Simulation summary

Within r2SCAN+D3(BJ), a nanosheet of Bi4ScSbTe9 (Cm) (1-layer-thick film) (remark: doubtful) is found to have an electron affinity of 4.27 eV.